{"compound": "tetragonal Ni₇Al", "space_group": "I4/mmm", "method": "PET-OMat-S (machine-learned potential)", "isotropic shear modulus μ (Hill approximation) [GPa]": 89.37, "aggregate Young's modulus Y (VRH) [GPa]": 232.9, "elastic constant C11 [GPa]": 265.9, "elastic constant C12 [GPa]": 161.1, "elastic constant C13 [GPa]": 163.5, "elastic constant C33 [GPa]": 266.1}